First-principles data

triclinic C₁₀H₂₄Cu₂N₄O₈ [P1̄], at 1 GPa by SCAN+rVV10 (remark: not the ground state) -> net magnetization 0.04 Bohr magnetons per atom
MnIrCoPb [F-43m] by optB88-vdW -> E_f 0.26 eV per atom
tetragonal Ti₂Mo₂N₃ [I4/mmm] by PET-OMat-S (machine-learned potential) -> minimum optical phonon frequency ω_min at the Γ point (imaginary modes negative) 96.05 cm⁻¹
cubic CO₂ (carbon dioxide) [Fm3̄m] by r²SCAN (remark: doubtful: it includes the strain energy of another functional's geometry) -> energy difference ΔE with respect to the P42/mnm phase 3885 meV per atom